First-principles data

Q: What does transition-state theory on rev-vdW-DF2//r2SCAN+rVV10 give for Ge2H6 adsorbed on methylated amorphous SiO2 (a model of SiOCH), with 2.8 Si-CH3 and 1.4 OH per nm² (1.45 nm² cell, gas at 10 Pa) (remark: not checked against measurements; one patch of a glass that a learned potential made; the slab may have a lower form)?
A: The log10 θ_eq of the intact molecule at 250 °C, neglecting reactions is -8.5.

Task: estimate the transition-state theory on r2SCAN+rVV10 result for methoxytrimethylsilane adsorbed on clean Mo(110) (1.12 nm² cell, gas at 10 Pa).
Answer: log10 θ_eq of the intact molecule at 250 °C, neglecting reactions -4.1

Task: estimate the transition-state theory on optB88-vdW//r2SCAN+rVV10 result for 3-hexyne adsorbed on β-phase Si₃N₄(0001) covered by 6.0 OH and 6.0 NH per nm² (1.50 nm² cell, gas at 10 Pa) (remark: not checked against measurements; the slab has a lower form).
Answer: log10 θ_eq of the intact molecule at 250 °C, neglecting reactions -6.3

Q: What does transition-state theory on rev-vdW-DF2//r2SCAN+rVV10 give for MoO2Cl2 adsorbed on a full inhibitor layer of diethyl sulfide (bound by Et2S → C2H5S* + C2H5*; 2.2 per nm²), less one molecule per cell, on pristine TiN(100) (1.78 nm² cell, gas at 10 Pa) (remark: not checked against measurements; with estimated vibrations)?
A: The log10 θ_eq of the intact molecule at 400 °C, neglecting reactions is 0.0.

Q: What does transition-state theory on rev-vdW-DF2//r2SCAN+rVV10 give for tricarbonyl(trimethylenemethane)ruthenium adsorbed on a full inhibitor layer of trimethylamine (bound by NMe3 → C3H8N* + ½ H2; 3.2 per nm²) on clean Ru(0001) (1.57 nm² cell, gas at 10 Pa) (remark: not checked against measurements; it binds more strongly between the inhibitors; rates may be too high at low temperature; with estimated vibrations)?
A: The log10 θ_eq of the intact molecule at 250 °C, neglecting reactions is -8.9.

Task: estimate the transition-state theory on r2SCAN+rVV10 result for MoCl5 adsorbed on a full inhibitor layer of acetic acid (bound by AcOH + OH* → C2H3O2* + H2O; 3.9 per nm²) on amorphous Ta₂O₅ surface with an OH density of 4.7 nm⁻² (1.27 nm² cell, gas at 10 Pa) (remark: not checked against measurements; one patch of a glass that a learned potential made; the slab has a lower form; with estimated vibrations).
Answer: log10 θ_eq of the intact molecule at 400 °C, neglecting reactions -3.0

Task: estimate the transition-state theory on ωB97M-V//r2SCAN+rVV10 result for bis(ethylcyclopentadienyl)ruthenium adsorbed on a full inhibitor layer of butylphosphonic acid (bound by BuPO3H2 + OH* → PC4H10O3* + H2O; 5.4 per nm²), less one molecule per cell, on amorphous Al2O3 with 7.2 OH per nm² (1.11 nm² cell, gas at 10 Pa) (remark: not checked against measurements; one patch of a glass that a learned potential made; the reference layer relaxed to a lower form; the slab has a lower form; with estimated vibrations).
Answer: log10 θ_eq of the intact molecule at 250 °C, neglecting reactions -5.3

Task: estimate the transition-state theory on r2SCAN+rVV10 result for MoOCl4 adsorbed on a full inhibitor layer of butanethiol (bound by BuSH → C4H9* + S* + ½ H2; 2.7 per nm²) on clean W(110) (1.48 nm² cell, gas at 10 Pa) (remark: not checked against measurements; the inhibitors move aside, over an unknown barrier; with estimated vibrations).
Answer: log10 θ_eq of the intact molecule at 400 °C, neglecting reactions 0.0

Task: estimate the transition-state theory on r2SCAN+rVV10 result for tetraisopropoxohafnium adsorbed on bare Cu(111) (1.48 nm² cell, gas at 10 Pa).
Answer: log10 θ_eq of the intact molecule at 250 °C, neglecting reactions 0.0

Task: estimate the transition-state theory on optB88-vdW//r2SCAN+rVV10 result for tricarbonyl(trimethylenemethane)ruthenium adsorbed on a full inhibitor layer of butanethiol (bound by BuSH + OH* → C4H9S* + H2O; 3.3 per nm²) on amorphous HfO₂ surface with an OH density of 6.7 nm⁻² (1.19 nm² cell, gas at 10 Pa) (remark: not checked against measurements; one patch of a glass that a learned potential made; with estimated vibrations).
Answer: log10 θ_eq of the intact molecule at 250 °C, neglecting reactions -6.4

Q: What does transition-state theory on r2SCAN+rVV10 give for BCl3 adsorbed on clean germanium (100) surface with p(2×2) ordering of buckled dimers (1.28 nm² cell, gas at 10 Pa) (remark: the adsorbed molecule has a nearly broken bond)?
A: The log10 θ_eq of the intact molecule at 250 °C, neglecting reactions is -2.9.

Q: What does transition-state theory on optB88-vdW//r2SCAN+rVV10 give for AsH3 adsorbed on amorphous Si₂N₂O (1.7 NH₂/nm², 3.4 OH/nm², 3.4 NH/nm²) (1.18 nm² cell, gas at 10 Pa) (remark: not checked against measurements; one patch of a glass that a learned potential made; the slab has a lower form)?
A: The log10 θ_eq of the intact molecule at 250 °C, neglecting reactions is -8.0.